DFT results

| Compound | Space group | Functional | Calculated density [g/cc] | ΔE vs. competing phases [meV/atom] | Cohesive energy [eV atom⁻¹] |
|---|---|---|---|---|---|
| KAcTe₂ | R-3m, No. 166 | r2SCAN+rVV10 | 5.31 | -107 | 4.20 |